Computed values

rutile SnO2 (P42/mnm), F on O's site next to In on Sn's site, charge +1, spin 1/2, about Cs symmetry, nucleus: Sn with 6 O at 2.00 to 2.17 Å, 2.17 Å from the atom with the most spin
functional: DD-PBE0 on HSE06 geometries
remark: the isotropic part lacks core polarization
isotropic ¹¹⁹Sn hyperfine coupling a: 109 MHz
axial ¹¹⁹Sn hyperfine coupling b (A∥ = a + 2b): 4.45 MHz